Q: What does hybrid DFT (HSE06) give for the (100) surface of SrCaCr2O8 in I-4m2 (7.4 Å film)?
A: The mean nearest-neighbour distance is 1.756 Å, the vertical distance between the film's topmost and bottommost nuclei is 6.413 Å and the shortest interatomic distance d<sub>min</sub> is 1.586 Å.